At the r2SCAN+rVV10 level, Nb5 cluster on defective freestanding 1L-MoS2, with 1 of every 16 top-face S atoms missing (best structure from the search, no reaction with the substrate) (remark: this method missed its lab check; each separated part has a vacancy of its own; rests on an intact structure that is metastable against reacting with the surface) shows a binding energy per atom relative to isolated adatoms (positive = bound) of -0.67 eV, an energy required to detach a single atom from the cluster onto the bare surface as an isolated adatom of -0.83 eV and a reaction energy for dissociation into adsorbed fragments of 3 and 2 atoms of 0.06 eV.